Simulation summary

- orthorhombic dimagnesium silicate (Mg2SiO4) (space group Fddd, #70), (001)-oriented surface, thickness t = 8.1 Å: HISS electron affinity χ 2.71 eV